Simulation summary

Within r²SCAN+rVV10, a Be(10-11) (P63/mmc)/SrCu2O2(100) (I41/amd) stack is found to have a shortest distance across of 1.52 Å and an interface dipole of 1.27 eV. I4/mcm Hf2Ge(101) on Cmcm AgCuS(100) was studied in r²SCAN+rVV10, where its shortest distance across equals 2.46 Å and its interface dipole equals -1.02 eV.